Computed values

TiCo₂Se₃ (space group P2₁/m), 2D sheet, number of layers: 1 / r2SCAN+rVV10 / cleavage energy: 0.33 J m⁻²
AlGa₄N₃As₂ (space group P1) / r2SCAN meta-GGA / excess enthalpy over a mechanical mixture of C2 Ga₅N₃As₂ and C2 Al₅N₃As₂: 9.986 meV/atom
FeCoNi6 (space group Fm-3m) / HISS / net magnetization: 1.14 μB per atom
MgY₃O (space group C2/m), C_O, 1 out of 7 / r2SCAN+rVV10 / density of states N(E) averaged over approximately EF ± 0.4 eV: 0.639 states/eV per atom
ZrTiN2 (space group I41/amd) / DFT (PBEsol) / density of states N(E) averaged over approximately EF ± 0.2 eV: 0.395 states/eV per atom
CrS₂ (space group R3m) / rVV10 / atomic volume: 16.7 Å^3/atom
La₆In₂NF (space group Fm3̄m), Ge_In, 1 out of 8 / MS-PBEl / density of states N(E) averaged over approximately EF ± 0.4 eV: 0.723 states/eV per atom
B2 LuCd, (110) face, film thickness 10.2 Å / r2SCAN meta-GGA / density of states N(E) averaged over approximately EF ± 0.2 eV: 1.025 states/eV per atom
BaCuCoF₆ (space group C2), V_F⁰ (site 3 of 3), 27-atom simulation cell / r2SCAN meta-GGA / mean outward NN displacement Δr around the defect: 0.002 Å / largest atomic shift in the host crystal: 0.518 Å
ZnSnSb₂ (space group I4̄2d), Si_Sn, 1 out of 8 / r2SCAN meta-GGA (remark: doubtful: the k-mesh, or the interpolation on it, may be too coarse) / unit-cell parameter a: 6.330 Å / c-axis lattice parameter: 12.41 Å
Mn₂AuN (space group R3̄m), (112̄0) face, film thickness 8.6 Å / HISS / calculated energy gap: 0.00 eV
Ag₂CdSiTe₄ (space group I4̄2m), (100) face, film thickness 15.7 Å / MS-PBEl / IP: 5.46 eV
Pd₃Au₃Cu₂ (space group Immm), (100) face, film thickness 5.9 Å / HSE06 hybrid DFT (remark: doubtful: it includes the strain energy of another functional's geometry) / E_surf: 1.38 J m⁻²
Si₁₀C₉Br (space group Cm), two dopants in close proximity / HSE06 hybrid DFT (remark: doubtful: it includes the strain energy of another functional's geometry) / defect pairing energy (negative when pairing is favourable): -1.743 eV
Sn3Ge5C2 (space group Imm2), (100) surface, 7.7 Å film / r2SCAN meta-GGA / work function φ: 4.53 eV
Sc₃RhCo₂Ge₃ (space group Amm2), (010) face, film thickness 22.1 Å / PET-OMat-S (machine-learned potential) / E_surf: 1.78 J m⁻²